First-principles data

We ran DFT (r2SCAN) on NaCl-type LaN and found that its formation energy from the elements is -1.52 eV/atom. Experiment gives LaN (Fm-3m) a formation enthalpy of -71.5 kcal/mol (298 K).
When FeO (Immm) (double counting: following, bands: pbesol, kelvin: 600) is calculated with PBEsol+DMFT at 600 K, paramagnetic, the PM-phase electronic gap within DMFT is 2.3 eV, the largest PM-state long-lived site magnetic moment along one axis calculated with DMFT is 3.85 Bohr magnetons and the maximum instantaneous local moment along a single axis (DMFT) is 3.87 Bohr magnetons.